First-principles data

At the harmonic transition-state theory on optB88-vdW//rev-vdW-DF2 level, the reaction Al(N(CH3)2)(CH3)* → Al(N(CH3)2)* + CH3* on Mo(110) (remark: the same calculation in rev-vdW-DF2 missed its lab check on barriers) shows a base-10 logarithm of the forward reaction rate constant in s⁻¹ at 200 °C of 5.1, a base-10 logarithm of the forward reaction rate constant in s⁻¹ at 300 °C of 6.1, a base-10 logarithm of the forward reaction rate constant in s⁻¹ at 400 °C of 6.8 and a log10 of the reverse rate coefficient in s⁻¹ per surface site at 300 °C, for unit coverages of the reacting species of 6.4.
At the PBE0-D3(BJ)//ωB97X-D3(BJ) level, the gas-phase dissociative ionization e⁻ + Ru(CO)(CNMe) → Ru(CO) + CNMe⁺ + 2 e⁻ (CNMe: methyl isocyanide) (remark: not checked against measurements; a ground state's spin is unsure) shows a reaction threshold energy from thermochemistry at 0 K of 13.03 eV.
At the rev-vdW-DF2 level, adsorbed cyclo[C(C(CH)(CH2))CH(O)CHC(C)CHCH] on the Ru(0001) surface shows a net Bader charge of the adsorbate of -1.70 e, an adsorption-induced work function change at a coverage of one adsorbate per 1.59 nm² of -0.62 eV and a maximum harmonic vibrational wavenumber of the adsorbate of 3089 cm-1.
According to r2SCAN+rVV10, a free-standing (011) film of 7 cation layers cut from antipolar orthorhombic (Pbca) ZrO2 (indexed on a 10.1 × 5.3 × 5.1 Å cell, bare) (remark: not checked against measurements) has a cation sublattice layer spacing L1–L2 (L1 at the surface, both faces averaged) of 1.645 Å, a cation sublattice layer spacing L2–L3 (L1 at the surface, both faces averaged) of 1.879 Å and a cation sublattice layer spacing L3–L4 (L1 at the surface, both faces averaged) of 1.827 Å.
According to ωB97M-V/SMD//B3LYP-D4, the aqueous cleavage of the Ge-Si bond of Ge(OSiH3)3-SiH3 (a cluster model of SiGe under its native oxide) by water (3 further explicit waters, in pure water, direct path with no adduct) (remark: this method missed its lab check) has a ΔE_elec of the reactant complex vs. separated reactants of -25.9 kJ/mol, an electronic energy of the transition state relative to the separated reactants (Ge-O forms, Ge-Si breaks and H transfer) of 141.2 kJ/mol and an electronic energy of the product complex relative to the isolated reactants of -31.5 kJ/mol.
At the optB86b-vdW level, a stack of MoSe2, WSe2 and MoSe2 (bottom to top) in AbA CaC AbA stacking (sites lettered from the bottom, anions in capitals, strained to a common lattice) (remark: not checked against measurements) shows a VBM energy with the top-side vacuum level set to zero of -5.199 eV and a conduction-band minimum (CBM) measured from the upper-surface vacuum level of -4.110 eV.
According to transition-state theory on ωB97M-V//r2SCAN+rVV10, HfCl4 adsorbed on (-111) facet of monoclinic HfO2 bearing 2.3 terminal and 6.9 bridging chlorine atoms per square nanometer (1.31 nm² periodic slab model) (remark: not checked against measurements; includes the strain of a crowded layer) has an Arrhenius E_des for intact molecular desorption at 250 °C of 0.52 eV, a log10 of the rate coefficient for molecular desorption in s⁻¹ at 150 °C of 10.1, a log10 of the rate coefficient for molecular desorption in s⁻¹ at 250 °C of 11.3, a log10 of the rate coefficient for molecular desorption in s⁻¹ at 350 °C of 12.1 and a log10 of the rate coefficient for molecular desorption in s⁻¹ at 450 °C of 12.6.
According to HISS, a near-interface N vacancy in SiO2/Si3N4 (at a depth of 0.7 Å in amorphous Si3N4 from interface 1, 3-fold coordinated by Si) (remark: one site in one model; the defect moves or rebonds away from this site; the same calculation in HSE06 missed its lab check) has a Fermi level above the amorphous Si3N4 VBM at which charge states +1 and -1 have equal formation energy of 3.76 eV.
According to r2SCAN, the F interstitial in RuSi (space group Pm-3m) (preferred site, F adjacent to 1 Si, host Si shifted off lattice positions, F from HF with H2 evolution) (remark: not checked against measurements) has an energy of solution ΔE_sol (ZPE not included) of 5.14 eV and a solution energy E_sol including zero-point energy of 5.11 eV.
According to HISS, a Si dangling bond (backed by three Si, a model of the Pb1 centre) with B in place of the Si near the interface of SiO2/Si(001) interface (distance from interface 2 into the Si: 0.7 Å) (remark: one site in one model; shallow levels aren't counted) has a stable charge state at the Si VBM of 0.00 e and a stable charge state at the Si CBM of -1 e.
According to B2GP-PLYP-D3(BJ)//ωB97X-D3(BJ), the gas-phase dissociation MnBr2 → MnBr + Br (remark: not checked against measurements) has a bond dissociation energy (BDE) at 0 K of 3.90 eV.
According to ωB97M-V//ωB97X-D3(BJ), the gas-phase release of a singly charged hydrogen cation from SnHCl2⁺ to form SnCl2 (remark: not checked against measurements) has a dissociation energy at 0 K of 6.29 eV.